Simulation summary

| Crystal | Space group | System | Method | Remark | Net spin moment of the cell [μB] | Largest spin moment on one atom [μB] |
|---|---|---|---|---|---|---|
| In2GaP2As | P3m1 | Ge-for-As substitution (Ge_{As}), 1-in-4 replacement | PW91 | doubtful | 0.000 | 0.000 |